Calculated properties

Compound	Space group	System	Functional	Remark	Result
K3Ni3GeTa3O17	P3m1	-	DFT-HSE06	-	calculated minimum vertical gap between the valence and conduction bands 2.11 eV
LaHfCoSi	P21/m	-	DFT-r2SCAN	-	density 8.14 g/cm3; E_hull (compound itself excluded from the hull) 102 meV atom⁻¹; cohesive energy Ec 5.46 eV/atom; DOS at the Fermi level 0.50 per eV per atom
CuMnTeO4F2	Pna21	-	r²SCAN+U	-	cell volume per atom 11.8 Å³/atom
Ca2IrO4	Pbam	-	DFT-r2SCAN	-	maximum local magnetic moment 0.47 μB; Js 0.00 T; lowest energy among non-FM spin configurations, referenced to FM -7.2 meV per magnetic atom
ZnScN	Amm2	-	DFT-r2SCAN	-	formation enthalpy -1.36 eV/atom
KCrVOS2	Imma	-	DFT-r2SCAN	-	shear elastic modulus 35 GPa; E-modulus 89 GPa
BaSe2S	Cmm2	-	r²SCAN+rVV10	-	formation enthalpy -1.28 eV/atom
Mo2O3	P6322	double counting: following, kelvin: 600	r²SCAN+DMFT at 600 K, paramagnetic	-	paramagnetic DMFT band gap 0.0 eV; DFT+DMFT mass enhancement factor 1.32; largest screened local moment along one axis from paramagnetic DMFT 0.18 μB; largest single-axis instantaneous local moment from dynamical mean-field theory 1.74 μB
BaYGe2	P21/m	-	DFT-r2SCAN	the magnetic order is undecided	magnetic moment 0.07 μ_B/atom
Hf3Mn2GaN	Fd-3m	-	DFT-PBEsol	-	shear elastic modulus 91 GPa; E-modulus 232 GPa
Ba3Zn2O5	P21/c	-	DFT-r2SCAN	-	formation enthalpy -2.37 eV/atom
InMoO	P-3	-	DFT-r2SCAN	-	density 7.34 g/cm3; E_hull (compound itself excluded from the hull) 132 meV atom⁻¹; cohesive energy Ec 4.57 eV/atom; DOS at the Fermi level 0.27 per eV per atom
NiCoTe3	C2/m	-	r²SCAN+rVV10	-	formation enthalpy -0.20 eV/atom
Ga2SiN3	Imm2	-	DFT-r2SCAN	-	density 5.00 g/cm3; E_hull (compound itself excluded from the hull) 75 meV atom⁻¹; cohesive energy Ec 4.91 eV/atom
Mg2Ti(CN2)N2	Pm	spin-restricted	r²SCAN+rVV10	-	calculated energy band gap 1.41 eV
Mo4RhB4	C2/m	-	DFT-r2SCAN	-	cell volume per atom 10.8 Å³/atom
V2Mn3Ge	Cmmm	-	DFT-r2SCAN	-	maximum local magnetic moment 3.30 μB; Js 0.70 T; magnitude of the spin polarization at the Fermi level 77 %
DyFe6Ga6	Immm	-	DFT-r2SCAN	-	energy of the lowest non-altermagnetic order relative to the lowest altermagnetic order -126.0 meV per magnetic atom
FeNi2Zn	Fm-3m	-	DFT-r2SCAN	-	cell volume per atom 11.5 Å³/atom
Ga5C	C2/m	-	DFT-r2SCAN	-	cell volume per atom 18.7 Å³/atom
Fe6SeO12	R-3	-	DFT-r2SCAN	-	maximum local magnetic moment 3.78 μB; Js 0.00 T; lowest energy among non-FM spin configurations, referenced to FM -187 meV per magnetic atom
Ba3Pb4Ge2(01-13) surface	P-3m1	-	DFT-r2SCAN	-	E_surf 0.45 J/m^2
Cr4Si	R-3m	-	DFT-r2SCAN	-	maximum local magnetic moment 1.59 μB; Js 0.00 T; magnitude of the spin polarization at the Fermi level 0.00 %; lowest energy among non-FM spin configurations, referenced to FM -78 meV per magnetic atom
BaFe2O3	I41/amd	-	DFT-HSE06	-	calculated minimum vertical gap between the valence and conduction bands 2.05 eV